First-principles data

[GGA-PBEsol] La4CSe3 (P2/c): Debye temperature from elastic constants = 283.9 K
[r²SCAN] Y6CaSe8 (Fm-3m), neutral interstitial boron atom (B_i), 60 atoms/cell: maximum atomic displacement in the host lattice = 1.365 Å
[r²SCAN] Na2Li2RuO4 (C2/m), Ni substituting for Li, 1 in 6 (remark: not the ground state): M_tot per cell = 7 μB, maximum spin magnetic moment on a single atom = 1.342 μB
[GGA-PBEsol] ZnAgAuPt (P4mm), (110)-oriented surface, film thickness 4.1 Å: surface energy = 1.46 J/m2
[AM05] zirconium tetrafluoride (ZrF4) (Ccce), free-standing 2D crystal, 1L: me* = 2.12 m_0
[SevenNet-l3i5 (machine-learned potential)] SnInLa2Ca2Ge4 (P2/m): K0 = 53 GPa
[DFT-LDA] InB4Sb5 (Cm), neutral Sb vacancy (next to 2 B), 30-atom cell: density of electronic states g(E) within roughly 0.4 eV on either side of the Fermi level = 0.141 states/eV per atom
[HSE] SnMg7 (I4/mmm), (100)-oriented surface, film thickness 6.7 Å (remark: doubtful: it includes the strain energy of another functional's geometry): surface energy = 0.73 J/m2
[HSE] M'-type gadolinium tantalate, (010)-oriented surface, film thickness 16.4 Å: valence band maximum below the vacuum level = 8.49 eV
[PET-MAD-S 1.6 (machine-learned potential)] Zn2Au2LaMg (P-3m1): ΔHf = -0.61 eV atom⁻¹
[HSE] Pt2Ta (I4/mmm), platinum-site aluminum (Al_Pt), site fraction 1/18: density of electronic states g(E) within roughly 0.4 eV on either side of the Fermi level = 0.274 states/eV per atom
[rSCAN] Ta3NbW4 (Pmmm): density of electronic states g(E) within roughly 0.4 eV on either side of the Fermi level = 0.735 states/eV per atom
[mBEEF] SrRh6SiAs3 (P-6m2), neutral Rh interstitial, 33-atom cell: density of electronic states g(E) within roughly 0.4 eV on either side of the Fermi level = 0.407 states/eV per atom
[HSE] α-magnesium nitride, magnesium-site tin (Sn_Mg), site fraction 1/24: substitution energy = 3.70 eV
[HSE06+D3(BJ)] GaIn7Se6S2 (P1), neutral gallium-on-indium antisite (Ga_In) (site 6 of 7), 32 atoms/cell: calculated max. energy gap near EF = 1.226 eV, calculated ε(lowest unoccupied) − ε(highest occupied) = 1.226 eV
[TM] vacancy-ordered double perovskite RuK2Br6, bromine-site selenium (Se_Br), site fraction 1/24 (remark: doubtful: it includes the strain energy of another functional's geometry): substitution energy = 1.24 eV
[GGA-PBEsol] ZrPbTl2Se4 (C2/c), zirconium-site scandium (Sc_Zr), site fraction 1/4: substitution energy = -0.07 eV
[GGA-PBEsol] InPd (C2/m), indium-site mercury (Hg_In) (next to 5 In and 6 Pd), site fraction 1/15: density of electronic states g(E) within roughly 0.4 eV on either side of the Fermi level = 0.372 states/eV per atom
[r²SCAN] AgPdZr (I4mm), (100)-oriented surface, film thickness 8.7 Å: mean NN distance = 2.742 Å, extent of the slab's atomic coordinates along the surface normal = 7.292 Å, shortest nearest-neighbor distance = 2.666 Å
[GGA-PBEsol] WV8 (I4/mmm), (101)-oriented surface, film thickness 5.7 Å: density of electronic states g(E) within roughly 0.2 eV on either side of the Fermi level = 1.480 states/eV per atom
[MVS] Ir2TbSi2 (P4/nmm): density of electronic states g(E) within roughly 0.2 eV on either side of the Fermi level = 0.628 states/eV per atom, spin polarisation in the vicinity of the Fermi level = -29.98 %, maximum spin magnetic moment on a single atom = 5.950 μB [experimental value: Ir2TbSi2 (I, I4/mmm): ordered moment = 8.1 μB (for Tb)]
[GGA-PBEsol] AlTa4C3 MAX phase, carbon-site chlorine (Cl_C) (site 1 of 2), 4.17% Cl substitution: density of electronic states g(E) within roughly 0.4 eV on either side of the Fermi level = 0.325 states/eV per atom
[PBEsol+DMFT] Fe3Ge (Fm-3m), iron-site sodium (Na_Fe) (next to 4 Fe and 4 Ge), site fraction 1/24: largest local d moment surviving at long times in the paramagnet = 2.445 μB, largest instantaneous d-shell magnetic moment = 2.674 μB
[r²SCAN] WTa3O6 (R3), tantalum-site vanadium (site 3 of 3), site fraction 1/12 (remark: doubtful): substitution energy = -2.05 eV
[MACE-MPA-0 (machine-learned potential)] GaIn2Te3 (C2/m), (100)-oriented surface, film thickness 12.8 Å: surface energy = 0.14 J/m2
[PET-OMat-S (machine-learned potential)] HgPb2MgSe4 (I-42m): ΔHf = -0.52 eV atom⁻¹
[GGA-PBEsol] LaZnGa3 (P21/m), (001) surface, 11.4 Å film: density of electronic states g(E) within roughly 0.2 eV on either side of the Fermi level = 0.409 states/eV per atom
[DFT-LDA] ZrTl4S4 (C2/m), thallium-site calcium (Ca_Tl) (4-fold site), site fraction 1/12 (remark: doubtful: it includes the strain energy of another functional's geometry): substitution energy = -2.11 eV
[HSE] Ir5Ta3 (Cmmm), neutral vacant iridium site (Va_Ir) (site 2 of 3), iridium-rich, 32 atoms/cell (remark: doubtful: it includes the strain energy of another functional's geometry): ΔEf = 3.38 eV
[GGA-PBEsol] CoPtGe (P3m1): density of electronic states g(E) within roughly 0.2 eV on either side of the Fermi level = 0.724 states/eV per atom, spin polarisation in the vicinity of the Fermi level = -14.07 %, Voigt–Reuss–Hill shear modulus = 40.45 GPa, VRH-averaged elastic modulus E = 112.2 GPa, c11 = 303.3 GPa, c12 = 211.8 GPa
[r²SCAN] ThSiSe (I4/mmm), neutral vacant selenium site (Va_Se), 30 atoms/cell: mean radial shift ⟨Δr⟩ of the defect's first neighbours (negative if inward) = 0.023 Å, maximum atomic displacement in the host lattice = 0.110 Å
[r²SCAN] ZnCu2IrSc4 (R-3m): ΔHf = -0.56 eV atom⁻¹